First-principles data

| Compound | Space group | System | Functional | Remark | Result |
|---|---|---|---|---|---|
| Mn-doped Cu(100) (one substitutional Mn in the topmost layer) | - | - | rev-vdW-DF2 | - | Mn height above the topmost atoms of the clean surface 0.18 Å; distance of Mn from the ideal lattice position 0.18 Å; closest manganese–copper contact distance 2.58 Å; net charge on manganese (Bader partitioning) 0.55 e; Δm_tot of the slab 4.4 Bohr magnetons; greatest distance moved by a host atom 0.03 Å |
| aqueous Ga(OH)₂(H₂O)-NHGa(OH)₂(H₂O) + HF + H₃O⁺ reaction (Ga–N cleavage, GaN cluster model) | - | 3 further explicit waters, etchant at 1 mol/L, its parts already together, a path on which the metal first binds the new group | ωB97M-V/SMD//B3LYP-D4 | this method missed its lab check; no saddle was found, so a constrained structure stands in for it; includes the metal's uptake of water; the metal may hold too few waters; forms with a further bridge, which can be much lower, were left out | free energy of the second transition state (Ga–N bond breaking) relative to the isolated reactants at 25 °C -6.9 kJ mol⁻¹ |
| HCHO* → HCO* + H* on Cp-precovered Rh(111) (1.9 Cp/nm²) | - | 1.57 nm² cell | harmonic transition-state theory on r2SCAN+rVV10//rev-vdW-DF2 | the same calculation in rev-vdW-DF2 missed its lab check on clean surfaces' barriers; the slab's lower magnetic state isn't used | log10 of the forward rate constant in s⁻¹ at 200 °C 13.0; log10 of the forward rate constant in s⁻¹ at 300 °C 13.1; log10 of the forward rate constant in s⁻¹ at 400 °C 13.1; 300 °C reverse rate constant per site at unit coverages, log10(k/s⁻¹) 6.6 |
| non-crystalline In–Ga–Zn oxide with [In]:[Ga]:[Zn] = 1:3:6 | - | O atom (bonded to 1 In, 1 Ga and 2 Zn at 1.92 to 2.25 Å), defect-free, quenched sample 6 | r2SCAN with semicore states | such values missed their lab check; a learned potential made the glass; the sign means little, as η is near 1 | ¹⁷O C_Q -2.39 MHz |
| Zn+Si co-substituted rocksalt Al₀.₆₇Sc₀.₃₃N (cation-site fractions: 4.17% Zn, 4.17% Si) | - | stress-free, one quasi-random Al28Sc16Si2Zn2N48 cell | PBEsol | not checked against measurements | lattice constant a 4.215 Å |
| cubic Y₂O₃ | - | Ge_{Y}-V_{Y} pair, charge -2, on the Y site with 6 O at 2.28 Å and the Y site with 6 O at 2.25 to 2.33 Å | r2SCAN | - | q_Bader(O) for one atom 3.1 Å from the defect center -1.43 e; q_Bader(O) for one atom 3.4 Å from the defect center -1.43 e; q_Bader(O) for one atom 3.5 Å from the defect center -1.38 e; q_Bader(O) for one atom 3.8 Å from the defect center -1.42 e; q_Bader(O) for one atom 4.1 Å from the defect center -1.43 e; q_Bader(O) for one atom 4.2 Å from the defect center -1.42 e |
| initially bare Al(100), then modified (added F: 12.6 per nm²) | - | recoil ejection of F from the surface, kick along the outward normal to the F atom, which has 2 F-Al bonds to the surface and is outermost, 1.27 nm² cell at 0 K | r2SCAN molecular dynamics | this method missed its lab check on differences between elements' cohesive energies; the fragment may still share charge with the slab where its flight was stopped | threshold recoil energy 9.40 eV; threshold recoil energy divided by the unrelaxed removal energy 1.18 |
| monoclinic ZrO2 | P21/c | Ti on Zr's site next to Y on Zr's site, charge -1, atom: Ti with 7 O at 1.82 to 2.54 Å, part of the defect | r2SCAN ΔSCF | such values missed their lab check, which had only other elements | ΔEB(Ti 2p) relative to Ti_Zr (q = 0) -0.24 eV; initial-state contribution to the Ti 2p core-level shift relative to substitutional Ti on the Zr site in charge state 0 -0.35 eV; final-state contribution to the Ti 2p core-level shift relative to Ti on the Zr site in charge state 0 0.11 eV |